DFT results

Compound, Space group, System, Functional, Remark, Result
tetragonal AgCu2AsTe4, "I-42m, No. 121", "(001) biaxial strain, ε = -0.8%", DFT (PBEsol), -, density of states N(E) averaged over approximately EF ± 0.2 eV 0.316 states/eV per atom; energy difference ΔE with respect to the unstrained lattice 0.612 meV per atom; average in-plane stress (tensile positive) -0.457 GPa
tetragonal Hf2CuIn, "P4/mmm, No. 123", -, rSCAN, -, density of states N(E) averaged over approximately EF ± 0.2 eV 0.638 states/eV per atom; mean carrier speed at the Fermi energy 3.240 10⁵ m/s
Ta2Zr4C3, P3m1, -, r2SCAN meta-GGA, -, density of states N(E) averaged over approximately EF ± 0.2 eV 0.900 states/eV per atom
tetragonal CaV2Ga4, "I4/mmm, No. 139", -, r²SCAN-L, -, density of states N(E) averaged over approximately EF ± 0.2 eV 0.646 states/eV per atom
HfGaSi, Imma, -, DFT (PBEsol), -, density of states N(E) averaged over approximately EF ± 0.2 eV 0.578 states/eV per atom; shear modulus (VRH average) 33.06 GPa; Hill Young's modulus EH 91.19 GPa; orientationally averaged unscreened plasma frequency 5.599 eV; mean ρ0 × λ over crystal directions 9.315 10⁻¹⁶ Ω m²; ν (Hill average) 0.379
tetragonal CuCoPd2As2, "P-4m2, No. 115", -, r2SCAN meta-GGA, -, density of states N(E) averaged over approximately EF ± 0.2 eV 0.518 states/eV per atom; near-EF spin polarization 25.87 %; max. atomic spin moment ms 1.116 Bohr magnetons
trigonal TaNb3C2As2, "P3m1, No. 156", cell parameters taken from TaNb3C2P2, r²SCAN+SOC, -, density of states N(E) averaged over approximately EF ± 0.2 eV 0.292 states/eV per atom
gamma-FeSi2, -, "under biaxial strain of +1% in the (111) plane, other dimensions fixed", r2SCAN meta-GGA, -, density of states N(E) averaged over approximately EF ± 0.2 eV 0.859 states/eV per atom; mean carrier speed at the Fermi energy 4.187 10⁵ m/s; energy difference ΔE with respect to the unstrained lattice 3.293 meV per atom; average in-plane stress (tensile positive) 3.971 GPa
orthorhombic VIrO4, "Cmmm, No. 65", -, TPSS, -, density of states N(E) averaged over approximately EF ± 0.2 eV 0.601 states/eV per atom; near-EF spin polarization 49.25 %; max. atomic spin moment ms 0.841 Bohr magnetons
hexagonal Ti3AgN, "P6_3/mmc, No. 194", -, HSE06 hybrid DFT, -, density of states N(E) averaged over approximately EF ± 0.2 eV 0.571 states/eV per atom
monoclinic ordered Sn0.5Ge0.25Si0.25, "Cm, No. 8", -, DFT (PBEsol), -, density of states N(E) averaged over approximately EF ± 0.2 eV 0.401 states/eV per atom; shear modulus (VRH average) 28.47 GPa; Hill Young's modulus EH 74.17 GPa; orientationally averaged unscreened plasma frequency 7.223 eV; mean ρ0 × λ over crystal directions 10.86 10⁻¹⁶ Ω m²; ν (Hill average) 0.302
TlAlNAs, R3m, -, HSE06 hybrid DFT, -, density of states N(E) averaged over approximately EF ± 0.2 eV 0.206 states/eV per atom
cubic NiCuTe, "F-43m, No. 216", -, DFT-LDA, -, density of states N(E) averaged over approximately EF ± 0.2 eV 0.507 states/eV per atom; mean carrier speed at the Fermi energy 6.040 10⁵ m/s
ZrRuAg2, I4/mmm, -, DFT (PBEsol), -, density of states N(E) averaged over approximately EF ± 0.2 eV 0.399 states/eV per atom; mean carrier speed at the Fermi energy 3.581 10⁵ m/s; shear modulus (VRH average) 61.23 GPa; Hill Young's modulus EH 163.6 GPa; c11 226.4 GPa; c12 189.5 GPa
hexagonal CaAuSb, "P6_3mc, No. 186", uniaxial strain ∥ [1-100]: +2.4%, optB86b-vdW, -, density of states N(E) averaged over approximately EF ± 0.2 eV 0.073 states/eV per atom
cubic Mg2PdAg, "Fm-3m, No. 225", -, BLYP, -, density of states N(E) averaged over approximately EF ± 0.2 eV 0.338 states/eV per atom; mean carrier speed at the Fermi energy 11.08 10⁵ m/s
TiFe2Co2Au, Imm2, +1% biaxial strain in the (001) plane, DFT-LDA, doubtful, density of states N(E) averaged over approximately EF ± 0.2 eV 0.850 states/eV per atom; near-EF spin polarization -40.86 %; max. atomic spin moment ms 2.231 Bohr magnetons
tetragonal Sc3Pd2Au, "P4/mmm, No. 123", cell parameters taken from Sc3Pd2Ni, DFT-LDA, -, density of states N(E) averaged over approximately EF ± 0.2 eV 0.727 states/eV per atom
monoclinic Ga5NSb4, "Cm, No. 8", -, HSE06 hybrid DFT, -, density of states N(E) averaged over approximately EF ± 0.2 eV 0.045 states/eV per atom
CuGeTe, Pmn21, -, WC, -, density of states N(E) averaged over approximately EF ± 0.2 eV 0.474 states/eV per atom
Ta2TiNi, P4mm, on the lattice of Zr2TiNi, WC, -, density of states N(E) averaged over approximately EF ± 0.2 eV 0.906 states/eV per atom; mean carrier speed at the Fermi energy 2.897 10⁵ m/s
orthorhombic Ti3NbNi2, "Fmm2, No. 42", -, DFT (PBEsol), -, density of states N(E) averaged over approximately EF ± 0.2 eV 1.143 states/eV per atom; shear modulus (VRH average) 38.38 GPa; Hill Young's modulus EH 106.9 GPa; ν (Hill average) 0.393; vL (polycrystal) 5.680 km s⁻¹; transverse acoustic velocity vT in polycrystalline form 2.384 km s⁻¹
CSi7, R3m, -, r2SCAN meta-GGA, -, density of states N(E) averaged over approximately EF ± 0.2 eV 0.038 states/eV per atom
rhombohedral Mg3Nb2, "R-3m, No. 166", -, DFT (PBEsol), -, density of states N(E) averaged over approximately EF ± 0.2 eV 0.776 states/eV per atom